DFT results

DD-PBE0 run on N_O defect in a-In-Ga-Zn-O with a cation ratio of In:Ga:Zn = 3:1:1, at an O site originally bonded to In at 2.09 Å, In at 2.12 Å, In at 2.15 Å (remark: a learned potential made the glass; not checked against measurements, and a related check on crystals missed; a single hole may be bound too weakly; one site in one model) finished: effective correlation energy U_eff = 0.72 eV
HSE06 (relaxed in HSE06) run on interstitial O2 in a-InGaZnO with In:Ga:Zn = 2:3:1, at a site beside a void where it rests at charge 0 as a triplet O2 molecule, with O bonded to no metal, and O bonded to no metal (remark: a learned potential made the glass; not checked against measurements, and a related check on crystals missed; one site in one model; includes a lasting rearrangement of the glass) finished: effective correlation energy U_eff = 0.03 eV
hybrid DFT (HSE06) run on interstitial O in non-crystalline In-Ga oxide of metal ratio In:Ga = 1:2, at a site where it rests at charge 0 as a peroxide ion, with O bonded to Ga at 1.82 Å, and O bonded to Ga at 1.81 Å, Ga at 2.22 Å (remark: a learned potential made the glass; not checked against measurements, and a related check on crystals missed; a single hole may be bound too weakly; one site in one model; includes a lasting rearrangement of the glass; a lower form of another sort isn't counted) finished: effective correlation energy U_eff = -1.45 eV
DFT (r2SCAN) run on interstitial O in non-crystalline In-Ga oxide of metal ratio In:Ga = 1:5, at a site where it rests at charge 0 as a peroxide ion, with O bonded to Ga at 1.93 Å, Ga at 2.01 Å, and O bonded to Ga at 1.94 Å, Ga at 2.18 Å (remark: a learned potential made the glass; not checked against measurements, and a related check on crystals missed; a single hole may be bound too weakly; one site in one model) finished: effective correlation energy U_eff = -0.72 eV
DFT (r2SCAN) run on O-vacancy defect near the interface between Al2O3 and GaN(0001), 4.7 Å into the amorphous Al2O3 from interface 2, the N face, (000-1), of GaN against Al2O3, at a site bonded to 3 Al (remark: one site in one model; includes a wider rearrangement of the stack; a lower structure may be missing; the same calculation in HSE06 missed its lab check) finished: Hubbard U of the defect level, U_eff, with q = +1 as the middle charge state = 0.41 eV
DFT (r2SCAN) run on N on O's site in amorphous In-Ga-Zn oxide (In:Ga:Zn = 4:1:1), at an O site originally bonded to Zn at 2.02 Å, In at 2.16 Å, In at 2.16 Å, In at 2.39 Å (remark: a learned potential made the glass; not checked against measurements, and a related check on crystals missed; a single hole may be bound too weakly; one site in one model) finished: effective correlation energy U_eff = 0.56 eV
HISS run on N on O's site in amorphous In-Ga-Zn oxide (In:Ga:Zn = 5:1:6), at an O site originally bonded to In at 2.03 Å, Zn at 2.05 Å, In at 2.09 Å, Zn at 2.44 Å (remark: a learned potential made the glass; not checked against measurements, and a related check on crystals missed; a single hole may be bound too weakly; one site in one model) finished: effective correlation energy U_eff = -0.12 eV
hybrid DFT (HSE06) run on N on O's site in amorphous InGaZnO4, at an O site originally bonded to Ga at 1.86 Å, In at 2.17 Å, Zn at 2.18 Å, Zn at 2.19 Å (remark: a learned potential made the glass; not checked against measurements, and a related check on crystals missed; a single hole may be bound too weakly; one site in one model) finished: effective correlation energy U_eff = -0.28 eV
HISS run on an O vacancy near the interface of amorphous HfO2 on amorphous InGa3Zn2O8, 0.7 Å into the amorphous InGa3Zn2O8 from interface 2, at a site bonded to 1 Ga + 1 Hf + 1 Zn (remark: one site in one model; not converged with the cell's size; a lower structure may be missing; the same calculation in HSE06 missed its lab check) finished: Hubbard U of the defect level, U_eff, with q = +1 as the middle charge state = -1.47 eV
DD-PBE0 run on interstitial O in non-crystalline Ga-Zn oxide of metal ratio Ga:Zn = 5:1, at a site where it rests at charge 0 as a peroxide ion, with O bonded to Ga at 1.89 Å, and O bonded to Ga at 1.93 Å, Ga at 1.96 Å (remark: a learned potential made the glass; not checked against measurements, and a related check on crystals missed; a single hole may be bound too weakly; one site in one model) finished: effective correlation energy U_eff = -1.16 eV
HISS run on near-interface C dangling bond with three Si back-bonds at SiO2 on both polar faces of 4H-SiC, in model 4, 1.0 Å into the 4H-SiC from interface 2, the C face, (000-1), of 4H-SiC against SiO2 (remark: one site in one model; the same calculation in HSE06 failed its lab check) finished: Hubbard U of the defect level, U_eff, with q = 0 as the middle charge state = 2.27 eV
hybrid DFT (HSE06) run on single O vacancy in the near-interface region of an amorphous Al2O3/(-201)-oriented β-Ga2O3 structure, 6.0 Å into the β-Ga2O3 from interface 2, at a site bonded to 4 Ga (remark: one site in one model; this method missed its lab check) finished: Hubbard U of the defect level, U_eff, with q = +1 as the middle charge state = -1.26 eV